{"compound": "ordered FeSe0.5Te0.5", "system": "atomically thin sheet", "method": "DFT (LDA)", "remark": "doubtful", "vacuum work function [eV]": 4.62}
{"compound": "WReS4", "system": "atomically thin sheet", "method": "DFT-PBEsol", "vacuum work function [eV]": 4.36}
{"compound": "ordered PtS0.5Te0.5", "system": "atomically thin sheet", "method": "PBE+SOC", "remark": "doubtful", "vacuum work function [eV]": 4.48}
{"compound": "GeSe2", "system": "atomically thin sheet", "method": "PBE+D3(BJ)", "vacuum work function [eV]": 5.54}
{"compound": "ordered NiSe0.5Te0.5", "system": "atomically thin sheet, +2.4% uniaxial strain along a shortest lattice vector, other dimensions held", "method": "rSCAN", "remark": "doubtful", "vacuum work function [eV]": 5.07}
{"compound": "GeTe", "system": "atomically thin sheet", "method": "DFT (LDA)", "vacuum work function [eV]": 4.74}
{"compound": "VWS2Se2", "system": "atomically thin sheet", "method": "DFT-PBEsol", "remark": "doubtful", "vacuum work function [eV]": 5.74}
{"compound": "TiSnSe4", "system": "sheet, +1.6% biaxial strain in its plane", "method": "DFT-r2SCAN", "vacuum work function [eV]": 6.07}
{"compound": "ZrTiS2Se2", "system": "sheet, +1% uniaxial strain along a shortest lattice vector", "method": "DFT-PBEsol", "vacuum work function [eV]": 5.45}
{"compound": "MoReS4", "system": "atomically thin sheet", "method": "DFT-PBE", "vacuum work function [eV]": 4.51}
{"compound": "TaMoSe4", "system": "atomically thin sheet, on the lattice of TaMoS4", "method": "PBE+SOC", "vacuum work function [eV]": 5.32}
{"compound": "HfSeTe", "system": "atomically thin sheet, -1% biaxial strain in its plane", "method": "DFT-PBE", "vacuum work function [eV]": 4.78}
{"compound": "VSnSe4", "system": "atomically thin sheet, -2% uniaxial strain in its plane, at right angles to a shortest lattice vector", "method": "DFT-PBE", "vacuum work function [eV]": 5.31}
{"compound": "WHfSTe3", "system": "atomically thin sheet", "method": "DFT-r2SCAN", "remark": "doubtful", "vacuum work function [eV]": 5.26}
{"compound": "Cd2AsBr", "system": "atomically thin sheet, +2.4% uniaxial strain in its plane, at right angles to a shortest lattice vector, other dimensions held", "method": "DFT-PBEsol", "vacuum work function [eV]": 4.77}
{"compound": "TbLaTe6", "system": "atomically thin sheet", "method": "DFT-r2SCAN", "remark": "doubtful", "vacuum work function [eV]": 5.01}
{"compound": "CuO", "system": "atomically thin sheet, on the lattice of SnO", "method": "HSEsol", "remark": "doubtful: this k-mesh is coarse for a metal", "vacuum work function [eV]": 4.76}
{"compound": "ReSnS4", "system": "atomically thin sheet", "method": "PBEsol+SOC", "vacuum work function [eV]": 5.61}
{"compound": "Mn2AsPS6", "system": "atomically thin sheet", "method": "DFT (LDA)", "remark": "doubtful", "vacuum work function [eV]": 5.39}
{"compound": "ReSSe", "system": "atomically thin sheet, on the lattice of VSSe", "method": "DFT-r2SCAN", "vacuum work function [eV]": 4.76}
{"compound": "NbSSe", "system": "atomically thin sheet, -1.5% uniaxial strain in its plane, at right angles to a shortest lattice vector", "method": "DFT-r2SCAN", "remark": "doubtful", "vacuum work function [eV]": 5.78}
{"compound": "CrAsSe4", "system": "sheet, -3% biaxial strain in its plane", "method": "DFT-PBEsol", "vacuum work function [eV]": 5.22}
{"compound": "Ge2MnSe4", "system": "atomically thin sheet", "method": "DFT (LDA)", "remark": "doubtful", "vacuum work function [eV]": 5.40}
{"compound": "GeBi2Te4", "system": "atomically thin sheet, +4% biaxial strain in its plane", "method": "r²SCAN+SOC", "remark": "doubtful", "vacuum work function [eV]": 5.44}